DFT results

crystal	symmetry	case	theory	remark	mean initial-state C 1s binding energy shift of 4 atoms at 1.9 Å from the defect centre, relative to the pristine crystal [eV]	mean initial-state C 1s binding energy shift of 11 atoms at 2.6 Å from the defect centre, relative to the pristine crystal [eV]
C	Fd-3m	Pt on C's site, charge +2	r2SCAN	such values missed their lab check; one k-point can split like atoms by about 0.3 eV	2.26	1.80